formula	space group	system	method	remark	result	measured
tetragonal GaBaN	No. 129	-	the learned potential PET-MAD, at its own relaxed structure and not DFT's	-	equilibrium volume predicted by a machine-learned interatomic potential 21.88 Å3/atom; E_f (MLIP energies, MLIP-relaxed geometries) -0.607 eV atom⁻¹; energy relative to competing phases from a machine-learning potential at its own optimized geometries 92 meV per atom	-
theta-alumina	-	-	r2SCAN	-	formation enthalpy -3.3 eV atom⁻¹	Al2O3 (rhombohedral, R-3c): formation enthalpy = -1675.7 kJ/mol (298 K)
hexagonal PtTe	No. 194	-	r2SCAN+rVV10	-	net spin moment 0.0 μ_B/atom	-
monoclinic VO2F (vanadium dioxyfluoride)	No. 9	non-spin-polarized	r2SCAN+rVV10	-	ρ_calc 3.65 g/cm3; cohesive energy E_c 5.50 eV atom⁻¹	-
rhombohedral Ni2TlSe3	No. 166	-	r2SCAN+rVV10	without LO-TO splitting	highest-frequency Γ mode without LO–TO splitting 297 1/cm	-
triclinic Nb4ErC5	No. 2	-	r2SCAN	-	V/N 12 Å3/atom	-
orthorhombic Au2Ta	No. 71	-	PBEsol	-	ω_log 10.9 meV; λ⟨ω²⟩ 55 meV²	-
WB2Se3S	P3m1	-	r2SCAN+rVV10	-	calculated minimum direct energy gap 2.04 eV	-
orthorhombic SnIn2I4	No. 65	-	r2SCAN+rVV10	-	formation enthalpy -0.5 eV atom⁻¹	-
tetragonal AuPdLi2	No. 139	-	r2SCAN	-	electrical resistivity of a square nanowire 8 nm wide at room temperature (r2SCAN) 13.9 μΩ cm	-
trigonal Ga6S7	No. 164	-	r2SCAN	-	net spin moment 0.0 μ_B/atom	-
orthorhombic TiCa2O4	No. 62	-	r2SCAN	without LO-TO splitting	highest-frequency Γ mode without LO–TO splitting 772 1/cm	-
tetragonal Hf2CrMgN4	No. 119	-	PBEsol, Reuss's bound at 300 K	-	PBEsol Reuss bulk modulus K_R at room temperature 218 GPa	-
rhombohedral Cu2Na2S2Br	No. 166	-	r2SCAN+rVV10	-	formation enthalpy -1.0 eV atom⁻¹	-
triclinic Rb2TeI2Cl4	No. 2	-	r2SCAN+rVV10	-	cohesive energy E_c 2.67 eV atom⁻¹	-
trigonal Cd2LaBaGe2	No. 164	-	r2SCAN	-	V/N 28 Å3/atom	-
trigonal BeBaRbF5	No. 156	-	r2SCAN	-	ρ_calc 4.19 g/cm3; energy relative to competing phases 88 meV per atom; cohesive energy E_c 5.00 eV atom⁻¹	-
tetragonal PtBa4S3	No. 123	-	HSE06	-	calculated minimum direct energy gap 1.75 eV	-
orthorhombic Ga3Ca4Si5	No. 42	-	r2SCAN	-	energy relative to competing phases 26 meV per atom; N(E_F) 0.32 per eV per atom	-
tetragonal CdKAs	No. 129	-	r2SCAN+rVV10	-	m_h* along the heaviest direction 43.37 mₑ; splitting between the top two valence bands at the VBM 0.00 eV; minimum CB to CB+1 separation ΔE_min around the CBM 0.26 eV; minimum energy spacing between the highest and second-highest valence bands near the band edge 0.00 eV; mean effective mass m* of the heavier charge carrier 0.50 mₑ; electron–hole directional contrast 6.6	-
cubic Au3Sr4	No. 220	-	r2SCAN	-	ρ_calc 7.03 g/cm3; cohesive energy E_c 3.20 eV atom⁻¹; N(E_F) 0.553 per eV per atom	-
hexagonal TaGa2N2	No. 194	-	r2SCAN+rVV10	the magnetic order is undecided	largest local moment 0.19 μB; magnetisation μ_0M 0.09 T; magnitude of the spin polarisation of the Fermi-level density of states 18 %; energy gain of the FM state over the most stable alternative spin configuration 1 meV per magnetic atom	-
hexagonal AlTa2ZrC2	No. 194	-	r2SCAN, from the optical spectrum	-	conduction-electron plasma energy 3.84 eV	-
rhombohedral NaOH (sodium hydroxide)	No. 160	-	PBE0	-	calculated minimum direct energy gap 5.73 eV; ρ_calc 1.89 g/cm3	NaOH (Cmcm): density = 2.03 g/cm³
orthorhombic YCaNaSe3	No. 44	-	r2SCAN+rVV10	-	formation enthalpy -2.1 eV atom⁻¹	-
Zn2GaTe2SeI	Cm	-	r2SCAN	-	net spin moment 0.0 μ_B/atom	-
NaLi(NO3)2	R-3	-	r2SCAN	-	calculated minimum direct energy gap 4.05 eV	-
triclinic ZnP5S3	No. 2	-	r2SCAN+rVV10 with independent particles and HSE06's gap, where absorption reaches 1 per μm	by direct transitions alone, 0.06 eV above the indirect gap	photon energy at α = 1 × 10⁴ cm⁻¹ 1.70 eV	-
tetragonal AcSbTe3Se	No. 129	-	r2SCAN+rVV10	-	calculated electronic band gap 0.0 eV	-
LiMg3	Fm-3m	-	PBEsol	-	formation enthalpy 0.0 eV atom⁻¹	-
orthorhombic Ga2Zr	No. 65	-	phonons alone in r2SCAN, at 300 K	-	electron mean free path λ at room temperature (r2SCAN) 9.6 nm	-
hexagonal NbLiTe2	No. 194	-	r2SCAN, at 300 K with vibrations	-	phonon-corrected volume V at room temperature from the r2SCAN meta-GGA 23.35 Å3/atom	-